Simulation summary

Crystal; Case; Functional; Isotope shift of the harmonic wavenumber (¹⁵N in place of ¹⁴N at an N 1.67 Å from the defect's Be) [cm-1]
wurtzite GaN; Be_Ga-Sc_Ga complex, charge 0, Cs symmetry, local vibrational mode: the highest of 5; r2SCAN; -4.6